DFT results

amorphous Al2SiO5, one H2O molecule, at one cell's lowest site, centred 2.35 Å from the nearest atom of the undisturbed glass, closest contact H to O 1.55 Å by r²SCAN on r²SCAN+rVV10 geometries (remark: not checked against measurements; a learned potential made the glass; for the intact gas, which may also react with the glass) -> solution energy (from the free gas, negative if bound) -1.00 eV
gallium nitride (GaN), vacancy on the N sublattice paired with a vacancy on the Ga sublattice (V$_{N}$–V$_{Ga}$), charge 0, atom: Ga with 3 N at 1.86 to 1.88 Å, 2.3 Å from the defect by r²SCAN ΔSCF (remark: such values missed their lab check, which had only other elements) -> initial-state part of the Ga 2p shift (relative to the perfect crystal) 1.18 eV
rhodium silicide (RhSi) (Pnma), bound N–vacancy pair, with the vacancy on the Si site,, 2 Si and 3 Rh around the nitrogen atom by r2SCAN meta-GGA -> shortest N-Si distance 1.86 Å, shortest N-Rh distance 2.24 Å, distance of N from the nearest ideal Si site (a vacated one) 0.89 Å
the gas-phase reaction Ge(NEtMe)4 → Ge(NHMe)(NEtMe)3 + C2H4 by transition-state theory on r²SCAN-D4//PBE0-D3(BJ) (remark: not checked against measurements) -> log10 of the high-pressure rate constant in s⁻¹ (200 °C) -15.6, log10 of the high-pressure rate constant in s⁻¹ (300 °C) -10.4, log10 of the high-pressure rate constant in s⁻¹ (400 °C) -6.8